DFT results

With DFT-HSE06, we obtain for Vac_La–Si_La in A-type lanthanum sesquioxide (charge -1, spin 1/2, about C1 symmetry, nucleus: La with 7 O at 2.35 to 2.67 Å, 2.49 Å from the atom with the most spin, mean of 2 alike) (remark: this charge is never the stable one; the isotropic part lacks core polarization) an isotropic hyperfine constant a_iso of ¹³⁹La of -29.8 MHz and a lanthanum-139 axial hyperfine parameter b (with A∥ = a + 2b) of 1.84 MHz.